First-principles data

Calculations on Sr2Pd4GaSn3 (P-4m2, No. 115) with r2SCAN yield a real part of the dielectric constant at a wavelength of 633 nm of -12 and an imaginary part of the dielectric function at 633 nm of 9.0. Calculations on AlB2-type ScB2 with r2SCAN yield a real part of the dielectric constant at a wavelength of 633 nm of 8.5 and an imaginary part of the dielectric function at 633 nm of 7.4. Calculations on Hf2NbZn (P4/mmm, No. 123) with r2SCAN yield a real part of the dielectric constant at a wavelength of 633 nm of -1.3 and an imaginary part of the dielectric function at 633 nm of 21. Calculations on Ti2Ni2Cu2InGa (P-4m2) with r2SCAN yield a real part of the dielectric constant at a wavelength of 633 nm of 6.5 and an imaginary part of the dielectric function at 633 nm of 14. Calculations on Pd8SnAs2 (C2/m) with r2SCAN yield a real part of the dielectric constant at a wavelength of 633 nm of -5.8 and an imaginary part of the dielectric function at 633 nm of 19. Calculations on WRhPt3 (C2/c, No. 15) with r2SCAN yield a real part of the dielectric constant at a wavelength of 633 nm of 1.9 and an imaginary part of the dielectric function at 633 nm of 49. With r2SCAN, we obtain for D024 ThPd3 a real part of the dielectric constant at a wavelength of 633 nm of 16 and an imaginary part of the dielectric function at 633 nm of 17. Calculations on Ba4GaI2Br (P2/m, No. 10) with r²SCAN+rVV10 yield a real part of the dielectric constant at a wavelength of 633 nm of 1.1 and an imaginary part of the dielectric function at 633 nm of 4.1.